gas-phase abstraction Ni(dmap)2 + CH3 → Ni(CH3N(CH2)CH2CH(CH3)O)(dmap) + CH4, dmap: 1-dimethylamino-2-propoxide
functional: transition-state theory with Eckart tunneling on ωB97M-V//ωB97X-D3(BJ)
remark: not checked against measurements; spin-contaminated
log10 of the ratio of reaction rate to collision rate at 100 °C in the high-pressure limit: -9.7
log10 of the ratio of reaction rate to collision rate at 200 °C in the high-pressure limit: -8.7
log10 of the ratio of reaction rate to collision rate at 300 °C in the high-pressure limit: -8.0
log10 of the ratio of reaction rate to collision rate at 400 °C in the high-pressure limit: -7.4

gas-phase reaction Hf(N(CH3)2)3Cp + cyclo[NHSiH2NHSiH2] → Hf(NHSiH2NHSiH2(cyclo[CHCHCHCHCH]))(N(CH3)2)3, second reactant: a molecular model of a silazane ring of two Si; surface modeled: silicon nitride
functional: transition-state theory with Eckart tunneling on ωB97M-V//ωB97X-D3(BJ)
remark: not checked against measurements; another of the model's groups binds in the highest saddle, which may lie too low; a structure keeps a stray imaginary mode; part of the path wasn't followed, so the barrier may be higher
log10 of the ratio of reaction rate to collision rate at 100 °C in the high-pressure limit: -16.9
log10 of the ratio of reaction rate to collision rate at 200 °C in the high-pressure limit: -14.9
log10 of the ratio of reaction rate to collision rate at 300 °C in the high-pressure limit: -13.5
log10 of the ratio of reaction rate to collision rate at 400 °C in the high-pressure limit: -12.5